DFT results

* reaction Mo((CH3)3CN)2Cl* → Mo((CH3)3CN)2* + Cl* on Mo(110): optB88-vdW//rev-vdW-DF2 (remark: this method puts whole depositions too far uphill; a ligand is bound by another atom than usual) ΔE_rxn (species adsorbed separately) -0.95 eV
* MoO2Br* → MoOBr* + O* on the Si-terminated (10-11) surface of hexagonal MoSi2: rev-vdW-DF2 (remark: this method puts whole depositions too far uphill) ΔE_rxn (species adsorbed separately) -0.07 eV
* H-Si(111) surface with each top Si atom singly terminated, etch step (*Si)GeH2(OH) → *Si(OH) + GeH2(g) (GeH2 leaving), computational cell spanning 1.15 nm² in the surface plane: HSE06-D3(BJ)//r2SCAN+rVV10 (remark: its k-points omit Γ, so the gap may be too wide; the saddle covers only part of the step) calculated Eg of the thin slab at the TS, surface states included 1.83 eV
* dissociative electron capture by gaseous PCl5 to give PCl4 + Cl⁻: PBE0-D3(BJ)//ωB97X-D3(BJ) (remark: not checked against measurements) reaction threshold energy from thermochemistry at 0 K -1.23 eV